Simulation summary

A surface Ge atom (bonded to 4 Ge; 2.9 Å below the surface's top heavy atom; one of 9 alike) of Ge(111), with one Cl on each top Ge atom was studied in r²SCAN ΔSCF on r²SCAN+rVV10 geometries (remark: a 3p hole stands in for the 3d one), where its Ge 3d5/2 binding energy (referenced to the vacuum level, calibrated to one measured line) equals 35.36 eV, its ΔBE(Ge 3d5/2) vs. the substrate peak equals -0.09 eV, its initial-state term of ΔEB(Ge 3d5/2) relative to the substrate line equals -0.13 eV and its final-state (screening) contribution to the Ge 3d5/2 binding energy shift from the substrate line equals 0.04 eV.